[DFT (PBEsol)] cubic HfN (Fm-3m, No. 225), random distribution of H on the N sublattice, concentration 12% on the nitrogen sublattice, 5.8 per 100 sites overall: typical spacing from one hydrogen atom to the closest other hydrogen atom = 3.22 angstrom, typical separation of H from its nearest N neighbour = 3.15 angstrom, typical separation of H from its nearest Hf neighbour = 2.22 angstrom, typical spacing from one nitrogen atom to the closest other nitrogen atom = 3.14 angstrom, typical separation of N from its nearest Hf neighbour = 2.22 angstrom, typical spacing from one hafnium atom to the closest other hafnium atom = 3.14 angstrom
[DFT (PBEsol)] cubic Al3Sc (Pm-3m, No. 221), randomly distributed H interstitials, concentration of 2.9 per 100 lattice sites, initially placed at the site identified by a DFT search (remark: the interstitials may not be on their most stable site): typical spacing from one hydrogen atom to the closest other hydrogen atom = 5.58 angstrom, typical separation of H from its nearest Sc neighbour = 2.04 angstrom, typical separation of H from its nearest Al neighbour = 1.86 angstrom, typical spacing from one scandium atom to the closest other scandium atom = 4.06 angstrom, typical separation of Sc from its nearest Al neighbour = 2.85 angstrom, typical spacing from one aluminum atom to the closest other aluminum atom = 2.86 angstrom